Calculated properties

crystal, case, theory, remark, potential energy relative to the slab at rest and the projectile at infinity [eV]
initially clean buckled-dimer Si(100)-p(2×2) with 13.5 F atoms added per nm², "one impact of a neutral 25 eV Ar atom, incident along the normal, aimed at a point 0.1 Å from the highest atom, which is F, on a line that passes 0.10 Å from F 1.0 Å above the top and 1.01 Å from Si 0.2 Å below the top, slab at 0 K, at the moment of the greatest force on the projectile", RPBE on r2SCAN geometries, "not checked against measurements; one trajectory, not a mean", 9.82